First-principles data

According to MACE-MPA-0 (machine-learned potential), MoTaNbAl9 (Fmm2, no. 42) has a G_VRH of 99.56 GPa, a Young's modulus E in the Hill approximation of 246.1 GPa, a Poisson's ratio ν_H in the Hill approximation of 0.236, a polycrystalline longitudinal sound velocity of 7.176 km/s, an isotropic aggregate V_S of 4.219 km/s and a θ_D from the mean sound velocity of 562.6 K.